Computed values

At4 Eu1 O12 Pd1 (space group C2)
functional: r2SCAN
magnetisation μ_0M: 0.30 T
spin polarization at the Fermi level: 77 %

Co1 N1 V3 (space group Cmcm)
functional: r2SCAN
g(E_F): 0.62 per eV per atom

Ag1 Ca1 Se2 (space group P4/mmm)
functional: r2SCAN
remark: metallic, and in good metals electrons carry most of the heat
bulk-to-shear modulus ratio: 2.28
v_l: 4.16 km/s
transverse acoustic velocity: 2.19 km/s
mean sound velocity v_m: 2.45 km/s
Debye temp.: 254 K
κ_min: 0.58 W/(m K)

C1 Li1 Pa1 Se1 (space group R-3m)
functional: r2SCAN
mean Li Bader volume: 3.5 Å³
mean Pa Bader volume: 18.9 Å³
mean C Bader volume: 15.2 Å³
mean Se Bader volume: 34.7 Å³